With DFT (r2SCAN), we obtain for Ag5Ga2Sn2 [P-1] a per-atom electron population of the occupied Ag(4d) states of 9.8, a mean energy of the filled silver 4d states measured from the Fermi level of -5.26 eV, a per-atom electron population of the occupied Ga(4s) states of 1.4, a mean energy of the filled gallium 4s states measured from the Fermi level of -6.45 eV, a per-atom electron population of the occupied Ga(4p) states of 2.4 and a mean energy of the filled gallium 4p states measured from the Fermi level of -3.67 eV.

Calculations on InGa2AlS6 (indium gallium aluminum sulfide) [C2/c] with DFT (r2SCAN) yield a shear modulus G of 35.3 GPa, an elastic modulus of 91.7 GPa, a Poisson's coefficient ν of 0.30, a calculated density of 3.86 g/cc, a hydrostatic bulk modulus of 75.3 GPa and a universal anisotropy index A^U of 1.2.

Calculations on intermetallic Ru4Rh5 [I4/mmm] with DFT (r2SCAN) yield a Ru 4d PDOS at E_F (states/eV/Ru atom) of 0.86 and a Rh 4d PDOS at E_F (states/eV/Rh atom) of 0.83.

With DFT (r2SCAN), we obtain for intermetallic Sr2Au4ZnAl3 [P-4m2] a spectral extent of optical hyperbolicity of 0.00 eV and an avg. Im ε_inter for λ from 800 to 2500 nm of 42.

Calculations on K2TeO3 [P-3] with hybrid DFT (HSE06) yield a calculated energy gap of 4.76 eV.

With DFT (r2SCAN), we obtain for intermetallic Ag6Zn3Ga2 [P-1] an average Bader volume per Ag atom of 17.9 Å^3, an average Bader volume per Zn atom of 14.0 Å^3 and an average Bader volume per Ga atom of 15.6 Å^3.

With r2SCAN+U, we obtain for EuFeTeO6 [P-31c] a formation energy from the elements of -2.00 eV/atom.

Calculations on K2CdBr2F2 [I4/mmm] with r2SCAN+rVV10 yield a V_zz(K) of 0.97 ×10²¹ V/m², an EFG asymmetry parameter η at the K site of 0.00, a modulus of the potassium nuclear quadrupole coupling e²Qq/h of 1.42 MHz, a max. NQR freq. (K) of 0.708 MHz, a V_zz(Cd) of -3.14 ×10²¹ V/m² and an EFG asymmetry parameter η at the Cd site of 0.00.

Calculations on GaAl2C (gallium aluminum carbide) [R-3m] with DFT (r2SCAN) yield an average volume per atom of 14.7 Å3/atom.

Calculations on ZnGaAlTe4 (zinc gallium aluminum telluride) [I-4] with r2SCAN+rVV10 yield a single-crystal elastic constant C16 of 0.2 GPa.

With DFT (r2SCAN), we obtain for Sc3Ru3SiSb2 [P-62m] a V_zz(Sc) of 0.99 ×10²¹ V/m², an EFG asymmetry parameter η at the Sc site of 0.88, a modulus of the scandium nuclear quadrupole coupling e²Qq/h of 5.24 MHz, a max. NQR freq. (Sc) of 1.03 MHz, a V_zz(Ru) of 2.38 ×10²¹ V/m² and an EFG asymmetry parameter η at the Ru site of 0.47.

With DFT (r2SCAN), we obtain for Zr5Ga2Sn [I4/mcm] a N(E_F) of 0.68 per eV per atom.

Calculations on Fr4HBr3 [Cmmm] with hybrid DFT (HSE06) yield a calculated energy gap of 3.75 eV.

Calculations on Sn2TaNbS4 (tin tantalum niobium sulfide) [P-6m2] with DFT (r2SCAN) yield a real part ε_1 of the complex permittivity for 633 nm light of 0.15 and an optical dielectric constant (imaginary part, 633 nm) of 9.9.

Calculations on CaSe (calcium selenide) [P63/mmc] with r2SCAN+rVV10 yield an E_above_hull of 79 meV atom⁻¹, an atomization energy per atom of 4.72 eV/atom and a calculated density of 3.78 g/cc. Experimentally, CaSe (Fm-3m) has a cohesive energy of 185 kcal/mol, or 4.01 eV per atom (six-coordinate structure). Experimentally, CaSe (cubic, Fm-3m) has a density of 3.8 g/cm³ (298 K).

With DFT (r2SCAN), we obtain for CaPa2F11 (calcium protactinium fluoride) [Ibam] a transport spin polarization of 100 %.

With r2SCAN+rVV10, we obtain for C11H11Br2N2Sb [P21/m] a shear modulus G of 5.3 GPa, an elastic modulus of 13.9 GPa, a Poisson's coefficient ν of 0.31, a calculated density of 2.34 g/cc, a hydrostatic bulk modulus of 11.0 GPa and a universal anisotropy index A^U of 2.8.

Calculations on AgBiCo2F8 (silver bismuth cobalt fluoride) [Cmmm] with hybrid DFT (HSE06) yield a maximum absolute site-projected moment within Co spheres of 2.64 μB.

With DFT (r2SCAN), we obtain for V2NiP3 (vanadium nickel phosphide) [C2/m] an average Bader charge of V of 1.21 e, an average Bader charge of Ni of 0.18 e and an average Bader charge of P of -0.86 e.

With DFT (r2SCAN), we obtain for intermetallic Mg2Ni2In [Immm] a per-atom electron population of the occupied Ni(3d) states of 9.0, a mean energy of the filled nickel 3d states measured from the Fermi level of -1.67 eV, a per-atom electron population of the occupied In(5s) states of 1.5, a mean energy of the filled indium 5s states measured from the Fermi level of -6.24 eV, a per-atom electron population of the occupied In(5p) states of 3.1 and a mean energy of the filled indium 5p states measured from the Fermi level of -3.23 eV.

With DFT (r2SCAN), we obtain for Na2Cl3F6 [C2/c] a formation energy from the elements of -1.41 eV/atom.

With r2SCAN+rVV10, we obtain for ZnGa2Te4 [I-42m] an average volume per atom of 29.9 Å3/atom.

With DFT (r2SCAN), we obtain for YNiCu2Ga [Imm2] a CIELAB lightness L* of 83, an a* of 1, a colour coordinate b* of 2 and a chroma (C*_ab) of 3.

Calculations on SrCrSeO6 [C2] with DFT (r2SCAN) yield a rate of change of the band gap with pressure of -2.4 meV/GPa, a calculated band-gap deformation potential dE_g/d ln V of 0.26 eV, a calculated volume deformation potential of the minimum direct band gap of 0.28 eV, a d ln M/d ln V of 0.25 and a hydrostatic bulk modulus of 106 GPa.